DFT results

PBEsol gives RuAuF6 [R-3] (remark: not the ground state) a ΔH_f of -1.36 eV atom⁻¹.
HSE06 gives CN₃TiV₃ [Pm3̄m] a ΔH_f of -1.10 eV atom⁻¹.